Simulation summary

r²SCAN+U gives La2CuRhO6 (#11) a saturation magnetization of 0.094 T and a spin polarisation P(EF) of -100 %.
r2SCAN predicts that Sc2MgMn (#123) has a saturation magnetization of 0.38 T and a spin polarisation P(EF) of -34 %.